{"formula": "LaPdGe3", "sg": "I4mm", "xc": "r2SCAN meta-GGA", "reflectance at 450 nm [%]": 58, "reflectance at 550 nm [%]": 57, "reflectance at 633 nm [%]": 61, "reflectance at 650 nm [%]": 61}
{"formula": "YPbSn", "sg": "Cmcm", "xc": "r2SCAN meta-GGA", "reflectance at 450 nm [%]": 56, "reflectance at 550 nm [%]": 57, "reflectance at 633 nm [%]": 63, "reflectance at 650 nm [%]": 63}
{"formula": "Pd3Pt2", "sg": "I4/mmm", "xc": "r2SCAN meta-GGA", "reflectance at 450 nm [%]": 68, "reflectance at 550 nm [%]": 73, "reflectance at 633 nm [%]": 77, "reflectance at 650 nm [%]": 77}
{"formula": "CsTl2Br4", "sg": "Cmcm", "xc": "r2SCAN+rVV10", "reflectance at 450 nm [%]": 8, "reflectance at 550 nm [%]": 16, "reflectance at 633 nm [%]": 17, "reflectance at 650 nm [%]": 16}
{"formula": "zirconium niobium boride (ZrNbB3)", "sg": "Cmcm, #63", "xc": "r2SCAN meta-GGA", "reflectance at 450 nm [%]": 49, "reflectance at 550 nm [%]": 52, "reflectance at 633 nm [%]": 52, "reflectance at 650 nm [%]": 52}
{"formula": "Ca-Cu-Al compound Ca4Cu3Al", "sg": "Pmm2, #25", "xc": "r2SCAN meta-GGA", "reflectance at 450 nm [%]": 57, "reflectance at 550 nm [%]": 68, "reflectance at 633 nm [%]": 69, "reflectance at 650 nm [%]": 70}
{"formula": "zirconium platinum silicide (ZrPt7Si2)", "sg": "I4/mmm, #139", "xc": "r2SCAN meta-GGA", "reflectance at 450 nm [%]": 54, "reflectance at 550 nm [%]": 59, "reflectance at 633 nm [%]": 56, "reflectance at 650 nm [%]": 55}
{"formula": "hafnium palladium germanide (HfPdGe)", "sg": "P-62m, #189", "xc": "r2SCAN meta-GGA", "reflectance at 450 nm [%]": 47, "reflectance at 550 nm [%]": 47, "reflectance at 633 nm [%]": 45, "reflectance at 650 nm [%]": 45}
{"formula": "ScTiO", "sg": "P4/nmm", "xc": "r2SCAN meta-GGA", "reflectance at 450 nm [%]": 32, "reflectance at 550 nm [%]": 40, "reflectance at 633 nm [%]": 50, "reflectance at 650 nm [%]": 51}
{"formula": "Mg-In-Ga compound Mg5In6Ga", "sg": "Immm, #71", "xc": "r2SCAN meta-GGA", "reflectance at 450 nm [%]": 87, "reflectance at 550 nm [%]": 86, "reflectance at 633 nm [%]": 85, "reflectance at 650 nm [%]": 85}
{"formula": "ordered W0.625Mo0.375", "sg": "P4/mmm, #123", "xc": "r2SCAN meta-GGA", "reflectance at 450 nm [%]": 54, "reflectance at 550 nm [%]": 57, "reflectance at 633 nm [%]": 56, "reflectance at 650 nm [%]": 56}
{"formula": "Y-Ag compound YAg3", "sg": "Pm-3n, #223", "xc": "r2SCAN meta-GGA", "reflectance at 450 nm [%]": 58, "reflectance at 550 nm [%]": 65, "reflectance at 633 nm [%]": 64, "reflectance at 650 nm [%]": 64}
{"formula": "platinum tin silicide (Pt5SnSi)", "sg": "P4/mmm, #123", "xc": "r2SCAN meta-GGA", "reflectance at 450 nm [%]": 58, "reflectance at 550 nm [%]": 57, "reflectance at 633 nm [%]": 61, "reflectance at 650 nm [%]": 62}
{"formula": "sulphotsumoite (Bi3Te2S)", "xc": "r2SCAN+rVV10", "reflectance at 450 nm [%]": 65, "reflectance at 550 nm [%]": 58, "reflectance at 633 nm [%]": 53, "reflectance at 650 nm [%]": 52}
{"formula": "platinum indium germanide (Pt6InGe)", "sg": "P4/mmm, #123", "xc": "r2SCAN meta-GGA", "reflectance at 450 nm [%]": 62, "reflectance at 550 nm [%]": 62, "reflectance at 633 nm [%]": 60, "reflectance at 650 nm [%]": 61}
{"formula": "RhCu3", "sg": "Pm-3m", "xc": "r2SCAN meta-GGA", "reflectance at 450 nm [%]": 54, "reflectance at 550 nm [%]": 60, "reflectance at 633 nm [%]": 64, "reflectance at 650 nm [%]": 65}
{"formula": "Sr4AuIn3", "sg": "P4/mmm", "xc": "r2SCAN meta-GGA", "reflectance at 450 nm [%]": 56, "reflectance at 550 nm [%]": 57, "reflectance at 633 nm [%]": 64, "reflectance at 650 nm [%]": 64}
{"formula": "barium gold bismuth phosphide (BaAu2BiP)", "sg": "P2_1/m, #11", "xc": "r2SCAN+rVV10", "reflectance at 450 nm [%]": 46, "reflectance at 550 nm [%]": 47, "reflectance at 633 nm [%]": 42, "reflectance at 650 nm [%]": 41}
{"formula": "LaYSi", "sg": "I4/mmm", "xc": "r2SCAN meta-GGA", "reflectance at 450 nm [%]": 42, "reflectance at 550 nm [%]": 48, "reflectance at 633 nm [%]": 52, "reflectance at 650 nm [%]": 52}
{"formula": "vanadium iridium carbide (V2IrC)", "sg": "R3m, #160", "xc": "r2SCAN meta-GGA", "reflectance at 450 nm [%]": 65, "reflectance at 550 nm [%]": 65, "reflectance at 633 nm [%]": 67, "reflectance at 650 nm [%]": 67}
{"formula": "BaAuSb", "sg": "P63/mmc", "xc": "r2SCAN+rVV10", "reflectance at 450 nm [%]": 40, "reflectance at 550 nm [%]": 50, "reflectance at 633 nm [%]": 51, "reflectance at 650 nm [%]": 50}
{"formula": "LaMg7Zn5", "sg": "Imm2", "xc": "r2SCAN meta-GGA", "reflectance at 450 nm [%]": 72, "reflectance at 550 nm [%]": 77, "reflectance at 633 nm [%]": 77, "reflectance at 650 nm [%]": 77}
{"formula": "Y-Pd-Ga compound Y2Pd4Ga3", "sg": "Cmce, #64", "xc": "r2SCAN meta-GGA", "reflectance at 450 nm [%]": 45, "reflectance at 550 nm [%]": 53, "reflectance at 633 nm [%]": 58, "reflectance at 650 nm [%]": 59}
{"formula": "Nb-Pt-Zn compound NbPt5Zn4", "sg": "P4/mmm, #123", "xc": "r2SCAN meta-GGA", "reflectance at 450 nm [%]": 54, "reflectance at 550 nm [%]": 60, "reflectance at 633 nm [%]": 65, "reflectance at 650 nm [%]": 65}